Simulation summary

r2SCAN on HSE06 geometries gives a complex of Lu incorporated on the Hf sublattice and W incorporated on the Hf sublattice in baddeleyite-type hafnium oxide (charge -1, spin 1, about C1 symmetry, nucleus: O with 2 Hf at 2.04 to 2.10 Å and 1 W at 2.07 Å, 2.07 Å from the atom with the most spin) (remark: in a test radical the isotropic part was over 25% off the all-electron value) an isotropic hyperfine interaction with the oxygen-17 nucleus of -2.22 MHz and a ¹⁷O dipolar hyperfine coupling T (A∥ = a$_{iso}$ + 2T) of -2.71 MHz.